DFT results

CH₃CHCH₂(ad) → CH₂CHCH₂(ad) + H(ad) on Co/Si-terminated CoSi(100) precovered with 15.4 × 10¹⁴ Si atoms/cm², periodic surface cell of 1.17 square nanometres | harmonic transition-state theory on r2SCAN+rVV10//rev-vdW-DF2 (remark: the same calculation in rev-vdW-DF2 missed its lab check on clean surfaces' barriers; the surface itself rearranges; the layer rearranges into a higher form than its reference, and a lower one may exist; the barrier may be too high, as the path starts above the reactants' lowest state; the slab's lower magnetic state isn't used) | log10 kb (s⁻¹ per site, unit coverages) at 300 °C: -2.5
W native oxide, modeled as a-WO₃ with 4.1 OH/nm², tricarbonyl(trimethylenemethane)ruthenium adsorbed on a full inhibitor layer of trimethoxy(propyl)silane (bound by Si(nPr)(OMe)3 + H* → SiC5H13O2* + CH4O; 2.0 per nm²), 1.46 nm² periodic slab model | HSE06-D3(BJ)//r2SCAN+rVV10 (remark: not checked against measurements; one patch of a glass that a learned potential made) | non-dissociative adsorption energy (negative if bound): -0.58 eV
O + Ca system (two neutral atoms in free space), lowest-energy spin-unrestricted solution found | scalar-relativistic r2SCAN | net number of unpaired electrons at 1.1 Å: 0.00 | net number of unpaired electrons at 1.2 Å: 0.00 | net number of unpaired electrons at 1.3 Å: 0.00 | net number of unpaired electrons at 1.4 Å: 0.00 | net number of unpaired electrons at 1.5 Å: 0.00
NO/W(110), periodic surface cell of 1.14 square nanometres | optB88-vdW//rev-vdW-DF2 (remark: at best metastable in rev-vdW-DF2) | average adsorption energy per adsorbate at a coverage of 0.9 nm⁻² (negative if bound): -3.73 eV | average adsorption energy per adsorbate at a coverage of 3.5 nm⁻² (negative if bound): -3.79 eV | average adsorption energy per adsorbate at a coverage of 5.3 nm⁻² (negative if bound): -3.74 eV | average adsorption energy per adsorbate at a coverage of 17.6 nm⁻² (negative if bound): -2.07 eV
CH₃C(C)CH on the (0001) surface of ruthenium precovered with 9.8 oxygen atoms per nm², periodic surface cell of 1.02 square nanometres | rev-vdW-DF2 | Bader charge on the adsorbate (net): -0.45 e | ΔΦ (after minus before adsorption): -0.78 eV | highest harmonic wavenumber of the adsorbate: 3047 cm⁻¹
chlorine-terminated m-HfO₂(1̄11) with a Cl surface density of 9.2 nm⁻², reaction HfH2* + Cl* + H2(g) → HfH3* + HCl(g) at a top Hf atom (originally bonded to 4 O and 3 Cl), in-plane supercell area: 1.31 nm2 | ωB97M-V//r2SCAN+rVV10 (remark: not checked against measurements; includes the strain of a crowded layer; may include a rearrangement of the surface) | reaction energy of the ligand's uptake: 0.12 eV
clean Ag(111) surface after uptake of 10.4 I atoms/nm², removal of one surface atom as AgI(g), in-plane supercell area: 0.86 nm2 | r2SCAN+rVV10 (remark: not checked against measurements; a rebuilt layer, which a real surface needn't reach; an upper bound) | ΔE_removal at the most favorable site found, with any ligands drawn from the surface: 2.55 eV
clean (100) surface of TiN, C atom (in C5H9O2; bonded to 3 H and C; one of 3 alike) of reacted tBuCOOH (split into C5H9O2 (on Ti) and H (on Ti)), surface coverage 0.86 nm⁻² | r2SCAN on r2SCAN+rVV10 geometries (remark: other products may be lower) | Bader effective charge of carbon in the ground state: -0.05 e | range of initial-state C 1s core-level shifts among like atoms (max − min): 0.26 eV